Calculations on monoclinic Ca$_2$SnO$_2$Se$_2$ [C2/m] with HSE yield a computed band gap of 2.39 eV.
Calculations on triclinic BaCr(BO$_3$)$_2$ [P$\bar{1}$] with HSE yield a computed band gap of 1.77 eV.
Calculations on monoclinic C$_{14}$S$_4$F$_8$ [P2$_1$/c] with HSE yield a computed band gap of 3.18 eV.
Calculations on Ba2TiSi2O8 [P4bm] with GW (G0W0 from r²SCAN) yield a computed band gap of 7.07 eV.
Calculations on triclinic C$_9$H$_{10}$ClNO$_2$ [P$\bar{1}$] with HSE yield a computed band gap of 2.95 eV.
Calculations on rhombohedral K$_3$PaU$_3$S$_8$ [R$\bar{3}$m] with HSE yield a computed band gap of 0.32 eV.
Calculations on trigonal Ba$_2$SrSi$_6$O$_{12}$N$_2$ [P$\bar{3}$] with HSE yield a computed band gap of 6.34 eV.
With r²SCAN+rVV10, we obtain for Cs4Y3UTe8 [R-3m] a computed band gap of 0.32 eV.
Calculations on cubic HfTaCr$_4$ [F$\bar{4}$3m] with r²SCAN yield a computed band gap of 0.00 eV.
Calculations on monoclinic Cu$_3$GaAl$_2$Se$_6$ [C2] with HSE yield a computed band gap of 1.92 eV.
Calculations on tetragonal BaAu$_4$ [I4/mmm] with r²SCAN yield a computed band gap of 0.00 eV.
With HSE, we obtain for Zn2PaI8 [C2/m] a computed band gap of 3.18 eV.
Calculations on orthorhombic MgPdSn [Pnma] with r²SCAN yield a computed band gap of 0.00 eV.
With HSE, we obtain for RbPa2SbS8 [Cm] a computed band gap of 1.79 eV.
Calculations on cubic Ba$_2$PtTiO$_6$ [Fm$\bar{3}$m] with HSE yield a computed band gap of 2.48 eV.
Calculations on Sc4SeS3 [P63/mmc] with r²SCAN yield a computed band gap of 0.00 eV.
With HSE, we obtain for tetragonal Ra$_2$Cu$_3$O$_4$Br$_2$ [I4/mmm] a computed band gap of 1.77 eV.
Calculations on monoclinic K$_2$CeNpN$_4$ [P2/m] with HSE yield a computed band gap of 2.23 eV.
Calculations on rhombohedral La$_8$Ir$_3$PtAu$_4$ [R$\bar{3}$m] with r²SCAN yield a computed band gap of 0.00 eV.
Calculations on monoclinic C$_{10}$H$_{10}$BrF$_6$N$_2$P [P2$_1$/c] with HSE yield a computed band gap of 4.87 eV.
Calculations on tetragonal ordered In$_{0.5}$Al$_{0.5}$F$_2$ [I4/mcm] with HSE yield a computed band gap of 3.73 eV.
Calculations on monoclinic YSc$_5$P$_6$ [C2/m] with HSE yield a computed band gap of 0.00 eV.
With HSE, we obtain for tetragonal WO$_2$I$_2$ [P4/mmm] a computed band gap of 0.00 eV.
Calculations on monoclinic CsNiPaS$_3$ [P2$_1$/m] with HSE yield a computed band gap of 1.07 eV.
With r²SCAN+rVV10, we obtain for K2Cd2TeSe2 [C2/m] a computed band gap of 0.65 eV.
Calculations on monoclinic Y$_6$ZnTe$_3$Se$_2$ [C2/m] with HSE yield a computed band gap of 0.00 eV.
With HSE, we obtain for orthorhombic RbZnScSe$_3$ [Cmcm] a computed band gap of 2.58 eV.
Calculations on cubic Cl₆Cs₂LiSb [Fm-3m, #225] with HSE yield a computed band gap of 3.74 eV.
With r²SCAN, we obtain for rhombohedral Pu$_6$VO$_{12}$ [R$\bar{3}$] a computed band gap of 0.00 eV.
Calculations on orthorhombic CaYGa$_3$O$_7$ [Cmm2] with HSE yield a computed band gap of 4.95 eV.
Calculations on tetragonal TiTaO$_4$ [I4$_1$md] with HSE yield a computed band gap of 2.08 eV.
Calculations on monoclinic NaPdO(AsO$_4$) [C2/c] with r²SCAN yield a computed band gap of 0.00 eV.